Computed values

- Ti at the Σ7 (321) symmetric tilt boundary with a [-111] tilt axis in bcc molybdenum, 1.08 at/nm² of solute: PBEsol (remark: the same calculation in r2SCAN missed its lab check; the solute's site lies off the boundary plane) impurity segregation energy at its preferred segregation site, relative to its preferred site in bulk molybdenum (negative if bound) 0.04 eV